{"formula": "monoclinic hafnium oxide", "case": "v_Hf, q = +1, S = 1/2, approximately C1 symmetry", "xc": "DD-PBE0 on HSE06 geometries", "remark": "a lower, rearranged state exists; the state is in doubt", "net spin on all the Hf atoms [electrons]": -0.03, "net spin on all the O atoms [electrons]": 1.02}